β-Ga2O3, Fe_{Ga}–Hf_{Ga} complex, charge +1, spin 5/2, on the Ga site with 6 O at a mean 2.00 Å and the Ga site with 6 O at a mean 2.00 Å, about C1 symmetry, nucleus: O with 1 Ga at 1.85 Å, 1 Fe at 2.01 Å and 1 Hf at 2.01 Å, 2.01 Å from the atom with the most spin / HSE06 / p-orbital spin population in the atom's PAW sphere 0.079 electrons
baddeleyite (ZrO2), point defect Ir_{Zr}, charge +3, spin 2, about C1 symmetry, nucleus: O with 1 Ir at 1.92 Å and 2 Zr at 2.15 to 2.16 Å, 1.92 Å from the atom with the most spin / HSE06 / p-orbital spin population in the atom's PAW sphere 0.110 electrons
o-HfO2 [Pca21], Al_{Hf}–N_{O} complex, charge +3, spin 1/2, on the O site with 3 Hf at a mean 2.10 Å, about C1 symmetry, nucleus: O with 1 N at 1.32 Å and 2 Hf at 2.16 to 2.52 Å, 1.32 Å from the atom with the most spin / HSE06 (remark: the electron may be partly the host's own) / p-orbital spin population in the atom's PAW sphere 0.180 electrons
rutile GeO2 [P42/mnm], point defect Cd_{Ge}, charge 0, spin 1, about D2h symmetry, nucleus: O with 2 Ge at 1.84 to 1.87 Å and 1 Cd at 2.06 Å, 2.06 Å from the atom with the most spin, mean of 4 alike / HSE06 / p-orbital spin population in the atom's PAW sphere 0.223 electrons